Within r2SCAN meta-GGA, LaYCu2Ga2 in P-3m1 is found to have a field gradient Vzz (Cu) of 5.60 ×10²¹ V/m², a field gradient's asymmetry (Cu) of 0.00, a quadrupole coupling size (Cu) of 29.8 MHz, a highest NQR line (Cu) of 14.9 MHz, a field gradient Vzz (Ga) of 9.27 ×10²¹ V/m² and a field gradient's asymmetry (Ga) of 0.00. Within r2SCAN meta-GGA, K2Cu2US4 in C2/m is found to have a field gradient Vzz (K) of -1.04 ×10²¹ V/m², a field gradient's asymmetry (K) of 0.23, a quadrupole coupling size (K) of 1.52 MHz, a highest NQR line (K) of 0.767 MHz, a field gradient Vzz (Cu) of -1.14 ×10²¹ V/m² and a field gradient's asymmetry (Cu) of 0.73. Within r2SCAN+rVV10, Li2CaGeBr6 in C2/c is found to have a field gradient Vzz (Li) of -0.037 ×10²¹ V/m², a field gradient's asymmetry (Li) of 0.76, a quadrupole coupling size (Li) of 0.036 MHz, a highest NQR line (Li) of 0.020 MHz, a field gradient Vzz (Ca) of 0.47 ×10²¹ V/m² and a field gradient's asymmetry (Ca) of 0.06. Within r2SCAN meta-GGA, Sc2Ru2In in Immm is found to have a field gradient Vzz (Sc) of -2.57 ×10²¹ V/m², a field gradient's asymmetry (Sc) of 0.06, a quadrupole coupling size (Sc) of 13.7 MHz, a highest NQR line (Sc) of 2.93 MHz, a field gradient Vzz (Ru) of -2.16 ×10²¹ V/m² and a field gradient's asymmetry (Ru) of 0.09. Ca12MgAg5 in Immm was studied in r2SCAN meta-GGA, where its field gradient Vzz (Mg) equals 0.56 ×10²¹ V/m², its field gradient's asymmetry (Mg) equals 0.89, its quadrupole coupling size (Mg) equals 2.68 MHz and its highest NQR line (Mg) equals 0.720 MHz. 1T-VS2 in P-3m1 was studied in r2SCAN+rVV10, where its field gradient Vzz (V) equals -5.28 ×10²¹ V/m², its field gradient's asymmetry (V) equals 0.00, its quadrupole coupling size (V) equals 6.64 MHz, its highest NQR line (V) equals 1.42 MHz, its field gradient Vzz (S) equals -3.80 ×10²¹ V/m² and its field gradient's asymmetry (S) equals 0.00. KBa4(BO3)3 in Ama2 was studied in r2SCAN meta-GGA, where its field gradient Vzz (K) equals 0.72 ×10²¹ V/m², its field gradient's asymmetry (K) equals 0.47, its quadrupole coupling size (K) equals 1.06 MHz and its highest NQR line (K) equals 0.547 MHz. Y2FeAgC in P4/mmm was studied in r2SCAN meta-GGA, where its field gradient Vzz (Y) equals -16.8 ×10²¹ V/m², its field gradient's asymmetry (Y) equals 0.18, its field gradient Vzz (Fe) equals -12.9 ×10²¹ V/m², its field gradient's asymmetry (Fe) equals 0.00, its field gradient Vzz (Ag) equals -0.72 ×10²¹ V/m² and its field gradient's asymmetry (Ag) equals 0.00. Y2Se in Cmcm was studied in r2SCAN+rVV10, where its field gradient Vzz (Se) equals 2.13 ×10²¹ V/m² and its field gradient's asymmetry (Se) equals 0.76. Within r2SCAN meta-GGA, Ag4Te2Se in C2/m is found to have a field gradient Vzz (Te) of 51.7 ×10²¹ V/m², a field gradient's asymmetry (Te) of 0.02, a field gradient Vzz (Se) of -14.6 ×10²¹ V/m² and a field gradient's asymmetry (Se) of 0.04. Within r2SCAN+rVV10, BeHBr in Cmc21 is found to have a field gradient Vzz (Be) of -0.30 ×10²¹ V/m², a field gradient's asymmetry (Be) of 0.88, a quadrupole coupling size (Be) of 0.381 MHz, a highest NQR line (Be) of 0.214 MHz, a field gradient Vzz (H) of 1.51 ×10²¹ V/m² and a field gradient's asymmetry (H) of 0.30. AmAgZnP2 in P3m1 was studied in r2SCAN meta-GGA, where its field gradient Vzz (Ag) equals 0.98 ×10²¹ V/m², its field gradient's asymmetry (Ag) equals 0.00, its field gradient Vzz (Zn) equals -0.38 ×10²¹ V/m², its field gradient's asymmetry (Zn) equals 0.00, its quadrupole coupling size (Zn) equals 1.13 MHz and its highest NQR line (Zn) equals 0.338 MHz.